## FeMn (Pm-3m)
DFT-r2SCAN results
average electron speed at the Fermi level: 3.287 10⁵ m/s